a lone Ti adatom at a step of Ir(100) whose edge runs along a close-packed row was studied in transition-state theory on r2SCAN+rVV10 (remark: this method missed its lab check on barriers), where its hopping rate per path along the step edge, at its foot, at 25 °C equals 0.23 s⁻¹, its hopping rate per path along the step edge, at its foot, at 100 °C equals 110 s⁻¹, its hopping rate per path along the step edge, at its foot, at 250 °C equals 130000 s⁻¹ and its hopping rate per path along the step edge, at its foot, at 400 °C equals 6.6e+06 s⁻¹.
La on Hf's site next to interstitial Cu in monoclinic HfO2 in P21/c (net spin 1 μB at charge -1 and 0 μB at charge -2) was studied in DD-r2SCAN (remark: one charge is never the lowest (negative U); such barriers missed their lab check, and real ones can be far lower), where its ΔEb for e⁻ capture (Marcus), initial charge state -1 equals 0.01 eV.
Within transition-state theory on RPBE, an isolated Co adatom on Fe(100) (remark: the same calculation in r2SCAN+rVV10 missed its lab check on barriers) is found to have an adatom hop rate per path along the easy diffusion direction at 25 °C of 2.5e-06 s⁻¹, an adatom hop rate per path along the easy diffusion direction at 100 °C of 0.011 s⁻¹, an adatom hop rate per path along the easy diffusion direction at 250 °C of 170 s⁻¹ and an adatom hop rate per path along the easy diffusion direction at 400 °C of 36000 s⁻¹.
An ordered monolayer of the sulfonic acid C18H38O3S (R-SO3H → RSO3* + H*, R = octadecyl, H* on a surface anion) on clean rutile TiO₂(110) was studied in optB88-vdW on rev-vdW-DF2 geometries (remark: not checked against measurements; sensitive to the slab's thickness; a small difference, which magnifies errors; at one density or more, not every molecule is bonded to the surface; at one density or more, protons moved, so the layer isn't quite the equation's product), where its ΔE per added molecule (3.49 → 5.23 molecules/nm², ΔE < 0 favorable) equals -3.1 eV.
Y/Mo co-substituted Pca2₁ HfO₂ (Y on 6.25% of cation sites, Mo on 3.12% of cation sites) (0 GPa, Hf₂₉Y₂MoO₆₄ quasirandom supercell, single configuration, single domain, 1-axis on the long axis, 3-axis on the polarization vector as defined from cubic fluorite) was studied in HSE06 hybrid DFT (remark: not checked against measurements), where its piezoelectric stress constant e33 equals -1.54 C/m², its piezoelectric stress constant e31 equals -2.56 C/m², its piezoelectric stress constant e32 equals -1.76 C/m², its piezoelectric stress constant e15 equals -0.39 C/m² and its piezoelectric stress constant e24 equals 0.54 C/m².
wurtzite Zn0.67Mg0.33O with S on 4.17% of the anion sites (stress-free, one quasi-random Zn32Mg16O46S2 cell, uniform polarization reversal through the layered hexagonal structure) was studied in DFT (PBEsol) (remark: the same calculation in r2SCAN+rVV10 missed its lab check; real films switch at far lower fields), where its forward-switching intrinsic Ec, from the steepest gradient of the energy–polarization path equals 12.6 MV/cm and its Ec,int from the path's maximum slope, backward direction equals 11.8 MV/cm.
Within DD-PBE0 on HSE06 geometries, Sb on Si's site next to Se on Si's site in diamond cubic Si in Fd-3m (charge 0, spin 1/2, about C3v symmetry, nucleus: Si with 4 Si at 2.35 to 2.36 Å, 3.86 Å from the atom with the most spin, mean of 3 alike) (remark: probably depends on the cell's size) is found to have a spin-up minus spin-down electron count in the atom's Voronoi cell of 0.010 electrons.
The etch step *OH + *OH → *O + H2O(g) (H2O forming from OH and a neighbouring OH; once the site has reacted with 2 HF) on bare hexagonal La2O3(0001) (1.20 nm² cell) was studied in r2SCAN+rVV10 (remark: other bonds change too; the saddle covers only a later part of the step; charges from the smooth valence density), where its QTAIM charge of the reacting H atom in the transition state equals 0.63 e.
WF₆ on unpassivated ZrN(100) (adsorbed without dissociation, 0.73/nm²) was studied in rev-vdW-DF2 (remark: the same calculation in r2SCAN+rVV10 missed its lab check), where its adsorption energy, negative when adsorption is favourable equals -4.39 eV.
Within DD-r2SCAN, the oxygen-iron pair (O_N–Fe_Ga) in gallium nitride (GaN) (most stable geometry for each charge state) (remark: not checked against measurements) is found to have a minimum eigenvalue of the elastic dipole tensor P(q = +1), electron chemical potential at the VBM (positive for a defect that expands the host) of -0.9 eV, a second-largest principal value of the elastic dipole tensor Pij at q = +1 with the Fermi level at the valence band edge (positive sign for expansion) of 2.9 eV and an elastic dipole tensor, max. principal value (q = +1, EF at VBM, > 0 for expansion) of 4.0 eV.
An O vacancy (charge 0; 5.5 Å into the amorphous ZrO2 from the interface; nearest its centre are Zr at 2.1 Å, Zr at 2.1 Å and Zr at 2.1 Å) in a stack of ZrO₂ on Al₂O₃ (both amorphous) was studied in PBEsol on HSE06 geometries (remark: atoms' shifts narrowly missed their lab check; one small model of the interface), where its change in Zr 3d binding energy on introducing the defect (initial-state model, 2-atom average for the lower-valued of 2 kinds of site 2.1 Å from the defect centre) equals -0.39 eV, its defect-induced ΔEB(Zr 3d) (initial state, one atom 2.1 Å from the defect center, higher of 2 distinct values there) equals -0.25 eV, its initial-state contribution to the defect-induced O 1s binding-energy shift of an atom 2.3 Å from the defect's center equals 0.12 eV, its average initial-state O 1s BE shift due to the defect for 2 atoms 2.5 Å from its center equals -0.03 eV, its initial-state contribution to the defect-induced O 1s binding-energy shift of an atom 2.6 Å from the defect's center equals 0.14 eV and its initial-state contribution to the defect-induced O 1s binding-energy shift of an atom 2.8 Å from the defect's center equals -0.28 eV.
Within r2SCAN on HSE06 geometries, the titanium-oxygen pair (Ti_Al–O_N) in aluminum nitride (AlN) (charge 0, spin 1, about Cs symmetry, nucleus: Al with 4 N at 1.85 to 1.90 Å, 3.19 Å from the atom with the most spin) (remark: the isotropic part lacks core polarization) is found to have an isotropic component of the aluminum-27 hyperfine interaction of 3.94 MHz and a ²⁷Al dipolar hyperfine coupling b (A∥ = a_iso + 2b) of -0.41 MHz.
Within PBE0-D3(BJ) on r2SCAN+rVV10 geometries, the reaction Zn-O + NH3 → Zn-NH2 + H-O of one molecule with one Zn-O bond in amorphous phase of ZnSnO₃ (one typical reaction site, bond length 2.09 Å, first shell of the attacked Zn: 4 O, of the leaving O: 2 Sn and 1 Zn at 95° and 140° to the bond) (remark: not checked against measurements; a learned potential made the glass; other bonds change too; the search is unsure in glasses with a metal) is found to have an initial-state energy (molecule next to the bond) referenced to the free gas and the bare glass of 1.38 eV.
Within RPBE//r2SCAN+rVV10, the reaction N-H* + Fe(iPr-amd)2 → N-Fe(iPr-amd)* + HiPr-amd (first ligand exchange; iPr-amd = N,N'-diisopropylacetamidinato) on β-phase Si₃N₄(0001) with surface group densities of 6.0 nm⁻² (NH₂) and 6.0 nm⁻² (NH) (surface cell area 1.50 nm²) (remark: not checked against measurements) is found to have an adsorption energy before reaction, E(adsorbed) − E(separated) of 0.56 eV, a reaction energy from separated reactants to separated products of 0.99 eV, a reaction energy from separated reactants to separated products, best site found of 1.21 eV, a reaction energy ΔE, separated reactants → adsorbed products (before desorption) of 2.30 eV and a desorption energy of the gas-phase product of -1.31 eV.
Within r2SCAN ΔSCF, a Ga atom (neighbours O at 1.87, 1.88, 1.96 and 1.98 Å; H at 1.79 Å; nearest metal Zn at 3.01 Å; 1.79 Å from the defect) at an O vacancy holding one H (charge +1; as H on metal; the missing O was bonded to 1 In, 1 Ga and 1 Zn; nearest metals Ga at 1.8 Å, Zn at 2.0 Å, In at 2.2 Å, In at 3.3 Å and In at 3.7 Å) in amorphous In-Ga-Zn oxide (In:Ga:Zn = 10:1:1) (remark: not checked against measurements; a learned potential made the glass; the structure isn't a minimum in HSE06; without the cell's charged background, about 0.2 eV higher per unit of positive charge) is found to have a Ga 2p binding energy relative to the average for gallium in the defect-free film of -0.05 eV.
An N atom (bonded to 2 Al at 1.93 to 2.10 Å and 2 Ga at 1.93 to 1.96 Å; 3.2 Å from the defect's centre; 0.8 Å into the Al0.25Ga0.75N from the interface at the N face (000-1) of Al0.25Ga0.75N) at an N dangling bond (backed by three Al) (charge -1; 1.3 Å into the Al0.25Ga0.75N from the interface at the N face (000-1) of Al0.25Ga0.75N) in a stack of Al2O3 on Al0.25Ga0.75N(0001) was studied in PBEsol ΔSCF on HSE06 geometries (remark: atoms' shifts narrowly missed their lab check; one small model of the interface; the glass has partly ordered), where its N 1s binding energy shift referenced to the average in the interior of defect-free Al₀.₂₅Ga₀.₇₅N equals -0.67 eV, its initial-state N 1s CLS vs. the mean line of the defect-free Al₀.₂₅Ga₀.₇₅N interior equals -0.72 eV and its core-hole relaxation part of the N 1s chemical shift with respect to the mean line inside the defect-free Al₀.₂₅Ga₀.₇₅N equals 0.05 eV.